crystal & system & theory & remark & quadrupole coupling C_Q of ¹¹⁵In [MHz] \\
\hline
non-crystalline InGaZnO₄ formed by cooling at 270 kelvin per picosecond & In atom (bonded to 5 O; 4.00 Å from the defect) at interstitial H (charge -1; as H on metal; nearest metals In at 1.8 Å, Zn at 2.0 Å, Zn at 2.5 Å, Ga at 3.2 Å and Zn at 3.2 Å) & HSE06 on r2SCAN geometries & such values missed their lab check, which had only other elements; a learned potential made the glass; usually not the lowest form at this charge; includes a lasting rearrangement of the glass & 372 \\